| compound | symmetry | system | functional | result |
|---|---|---|---|---|
| (10-10)-oriented rhombohedral AgAu surface | R-3m | film thickness 6.8 Å | SevenNet-0 (machine-learned potential) | surface energy σ 0.81 J/m² |
| Ag2PdO2 | Immm | (010) surface, 6.8 Å film | r2SCAN | mean nearest-neighbour (NN) spacing 2.137 Å; z_max − z_min of the slab's atomic positions 4.671 Å; minimum nearest-neighbour distance 2.037 Å |
| InAlGa4N6 | Cm | - | optB86b-vdW | harmonic mean of the directional hole effective masses 0.497 mₑ |
| trigonal Ge2P2Te | P-3m1 | nanosheet, 2 ML | PBE+D3(BJ) | mean nearest-neighbour (NN) spacing 2.428 Å; distance between the outermost atomic planes 17.84 Å; mean interlayer spacing ⟨d⟩ 10.10 Å |